Calculated properties

AgAu2CuIn in P3m1, No. 156 by PBEsol => DOS within ~0.2 eV of EF 0.301 states/eV per atom
LaNiCuSi2 in I-4m2, on the lattice of ZrNiCuSi2 by r2SCAN+rVV10 => DOS within ~0.2 eV of EF 0.542 states/eV per atom
Ni2RhSc3 in P4/mmm, No. 123 by PBEsol => DOS within ~0.2 eV of EF 0.578 states/eV per atom, free-carrier plasma energy averaged over all directions 5.389 eV, in-plane Drude plasma frequency 5.102 eV, bare c-axis plasma frequency ωp,c 5.920 eV, ⟨ρλ⟩ (orientational average) 9.679 10⁻¹⁶ Ω m², ab-plane ρ × λ 10.27 10⁻¹⁶ Ω m²
A15 Cr3Ge, biaxially strained by -3% in the (001) plane, cell otherwise fixed by PBEsol => DOS within ~0.2 eV of EF 0.689 states/eV per atom, strain energy per atom 43.83 meV atom⁻¹, mean in-plane stress σ∥ (positive = tensile) -21.85 GPa
CuTa in P4/mmm, No. 123 by PBEsol => DOS within ~0.2 eV of EF 0.838 states/eV per atom, ⟨vF⟩ 5.225 10⁵ m/s, free-carrier plasma energy averaged over all directions 7.195 eV, in-plane Drude plasma frequency 8.073 eV, bare c-axis plasma frequency ωp,c 4.995 eV, ⟨ρλ⟩ (orientational average) 6.021 10⁻¹⁶ Ω m²
As2Ca2Mn3O2 in I-4m2, No. 119 by PBEsol+U+SOC => DOS within ~0.2 eV of EF 0.180 states/eV per atom, maximum atom-resolved spin moment 4.442 μ_B, largest magnitude of the atomic orbital moment μL 0.014 μ_B
C2HfTa in R-3m, No. 166 by rev-vdW-DF2 => DOS within ~0.2 eV of EF 0.277 states/eV per atom, ⟨vF⟩ 7.492 10⁵ m/s
CGe4Si5 in R3m, No. 160, uniaxial strain ∥ [0001]: -3% by r2SCAN => DOS within ~0.2 eV of EF 0.052 states/eV per atom, strain energy per atom 11.57 meV atom⁻¹, tension-positive uniaxial stress -6.470 GPa